DFT results

Formula; Symmetry; Theory; Lowest optical phonon at the zone centre (negative if imaginary) [cm⁻¹]
potassium palladium(II) chloride (K2PdCl4); #123; rev-vdW-DF2; 85.47